Calculated properties

| compound | space group | system | theory | remark | result |
|---|---|---|---|---|---|
| zirconium disilicide (ZrSi2) | Cmcm | free-standing [001] NW (diameter 0.84 nm), 12 atoms per unit cell, composition Zr4Si8 | r2SCAN meta-GGA | magnetic here, unlike the bulk, perhaps spuriously; another spin state competes | electronic density of states at the Fermi energy, N(E_F) 0.366 states/(eV atom) |
| amorphous-phase Ti48Si12O40 | - | structure obtained by quenching the liquid | GGA-PBEsol | a learned potential made the glass | Fermi-level density of states 0.54 states/(eV atom) |